{"formula": "BH3 adsorbed on amorphous SiO2 with 4.1 OH per nm²", "case": "coverage 0.69 per nm², intact", "xc": "ωB97M-V//r2SCAN+rVV10", "remark": "the same calculation in r2SCAN+rVV10 missed its lab check; one small patch, and a learned potential made the glass; the surface is metastable, as it has a lower form; at best metastable, as a reacted form is lower in r2SCAN+rVV10", "adsorption energy (against half a free B2H6 molecule) [eV]": 0.05}
{"formula": "H-covered GaN(0001)-2×2 with N adatoms", "case": "reaction GaCH3(g) → GaCH3* (adsorption of a growth species), 1.05 nm² cell", "xc": "RPBE//r2SCAN+rVV10", "remark": "not checked against measurements; a bond of the slab itself opens", "adsorption energy (negative if bound) [eV]": -1.59}
{"formula": "single O2 molecule on freestanding graphene with a pore formed by removing one six-carbon ring and substituting O for the 6 edge atoms", "xc": "r2SCAN+rVV10", "remark": "r2SCAN+rVV10 missed its lab check on the few such cases measured", "adsorption energy (in its physisorption well on the way out, negative if bound) [eV]": -0.136, "adsorption energy (in its physisorption well on the way in, negative if bound) [eV]": -0.126, "energy relative to the free gas (in its well within the opening) [eV]": -0.136, "barrier to pass through the sheet from its deepest physisorption well [eV]": 0.073, "barrier from its well within the opening to the highest point of its way through [eV]": 0.073}
{"formula": "AlMe2Cl adsorbed on hydroxylated α-Al2O3(0001), with 15.3 bridging OH per nm²", "case": "coverage 0.73 per nm², intact", "xc": "r2SCAN+rVV10", "remark": "not checked against measurements", "adsorption energy (against half a free [AlMe2Cl]2 molecule) [eV]": -1.30}
{"formula": "AlMe2Cl adsorbed on the bare Nb(110) surface", "case": "undissociated, 0.81 molecules/nm²", "xc": "r2SCAN+rVV10", "remark": "this method missed its lab check; at best metastable, as a reacted form is lower in r2SCAN+rVV10", "adsorption energy (against half a free [AlMe2Cl]2 molecule) [eV]": -1.53}
{"formula": "AlMe3 adsorbed on bare amorphous HfO2", "case": "undissociated, 0.84 molecules/nm²", "xc": "RPBE-D3//r2SCAN+rVV10", "remark": "not checked against measurements; one small patch, and a learned potential made the glass", "adsorption energy (against half a free Al2Me6 molecule) [eV]": -1.48}
{"formula": "clean InP(001)-(2×4) in the mixed-dimer model", "case": "reaction GaCH3(g) → GaCH3* (adsorption of a growth species), A = 2.77 nm² per surface cell", "xc": "RPBE//r2SCAN+rVV10", "remark": "not checked against measurements; a bond of the slab itself opens", "adsorption energy (negative if bound) [eV]": -1.14}
{"formula": "one N2 molecule on free-standing monolayer h-BN with a triangular nine-atom hole (six B and three N) whose 9 rim atoms each carry one H", "xc": "r2SCAN+rVV10", "remark": "r2SCAN+rVV10 missed its lab check on the few such cases measured", "adsorption energy (in its physisorption well, negative if bound) [eV]": -0.140}